DFT results

Sn₂TiO₄ (P4₂/mbc), Ge-on-Ti substitution (Ge_Ti), 1 in every 4 substituted / LDA (remark: doubtful: it includes the strain energy of another functional's geometry) / substitution energy: 4.42 eV
Zr₃O (R3̄c), Co-on-Zr substitution (Co_Zr), 1 in every 24 substituted / r2SCAN / density of states within about 0.4 eV of the Fermi level: 0.592 states/eV per atom / spin polarisation near the Fermi level: 2.83 % / net spin moment of the cell: 1.319 μB / largest spin moment on one atom: 1.715 μB
Y2In3 (Fdd2), Ga substituting for In (11-fold site), 1 in 18 / r2SCAN / substitution energy: -0.03 eV
HfZrTi3N5 (I4mm), C substituting for N (next to 1 Hf, 4 Ti and 1 Zr), 4% C / r²SCAN+SOC / density of states within about 0.4 eV of the Fermi level: 0.396 states/eV per atom